Calculated properties

Pd₄AgAu₃ (P2/m) was studied in r²SCAN, where its DOS at EF with SOC equals 0.55 per eV per atom.
ordered Ba₂Mg₀.₅Zn₀.₅ (P4/mmm) was studied in r²SCAN, where its partial DOS of Ba 5d states at EF per eV and Ba atom equals 1.00 and its partial DOS of Zn 3d states at EF per eV and Zn atom equals 0.007.
dibismuth tritelluride (C2/m) was studied in r²SCAN+SOC, where its spin splitting of the valence band equals 0.00 meV, its VB spin-splitting coefficient α equals 0.00 eV Å, its CB spin splitting equals 0.00 meV and its spin-splitting coefficient αCB equals 0.00 eV Å.
Lu3NiRh2 (P4/mmm) was studied in r²SCAN, where its density of states at the Fermi level equals 0.45 per eV per atom.
Within r²SCAN, Ta₂W (I4/mmm) is found to have an absorption cross section per particle volume (C_abs/V) for a small sphere immersed in water, 400 to 700 nm of 13 μm²/μm³ and an absorption cross section per particle volume (C_abs/V) for a small sphere immersed in water, 700 to 1350 nm of 5.7 μm²/μm³.
Zn₇Al₃ (C2/m) was studied in r²SCAN, where its average Bader volume per Zn atom equals 15.8 Å³ and its average Bader volume per Al atom equals 13.1 Å³.
Sr₃RuO₆ (P1) was studied in r²SCAN, where its density of states at the Fermi level equals 0.16 per eV per atom.
Within r²SCAN, magnesium tetraphosphide (P2₁/c) is found to have a bandgap pressure coefficient αP of -44.6 meV/GPa, a calculated derivative of the band gap with respect to ln V of 2.80 eV, a calculated hydrostatic deformation potential of the lowest direct gap (dE/d ln V) of 3.12 eV and a bulk modulus of elasticity of 62.9 GPa.
Within r²SCAN, BaCaCuSi3 (Fmmm) is found to have an average Bader volume per Ba atom of 25.7 Å³, an average Bader volume per Ca atom of 15.5 Å³, an average Bader volume per Cu atom of 20.5 Å³ and an average Bader volume per Si atom of 25.3 Å³.
Within r²SCAN, cubic BaF2 (Fm-3m) is found to have a compression modulus of 61 GPa. In experiments on BaF2 (Fm-3m), the bulk modulus is 55.52 GPa (fluorite, single crystal, 295 K, adiabatic, from single-crystal constants, ultrasonic pulse).
Within r²SCAN, RhPd2Pt6 (C2/m) is found to have an elastic stiffness C44 of 58.8 GPa, an elastic stiffness C55 of 62.4 GPa, an elastic stiffness C66 of 93.0 GPa, an elastic stiffness C15 of -24.6 GPa, an elastic stiffness C25 of 25.7 GPa and an elastic stiffness C35 of -5.7 GPa.
GdURu₂ (P4/mmm) was studied in r²SCAN, where its avg. Im ε_inter for λ from 800 to 2500 nm equals 48.
AgSe₆Cl₂ (P1̄) was studied in r²SCAN+rVV10, where its shortest Se–Se distance equals 2.36 angstrom and its first-neighbor distance r(Ag–Cl) equals 2.50 angstrom.
Within r²SCAN+U, Na₂GaVF₈ (Cmmm) is found to have a mean combined spin moment of each V atom and the polarization it induces of 2 Bohr magnetons.
The 121Sb Mössbauer spectrum of TlPbSbBr₆ (P3̄1c) was studied in r²SCAN+rVV10, where its chemical isomer shift of antimony with respect to InSb equals -9.79 mm/s, its Sb quadrupole coupling constant equals -0.10 mm/s, its antimony electric field gradient (Vzz) equals 0.22 ×10²¹ V/m² and its Sb-site field-gradient asymmetry parameter equals 0.00.
α-MnCl₂·4H₂O was studied in r²SCAN+U+rVV10, where its average Bader charge of Mn equals 1.57 e, its average Bader charge of O equals -1.26 e, its average Bader charge of H equals 0.63 e and its average Bader charge of Cl equals -0.76 e.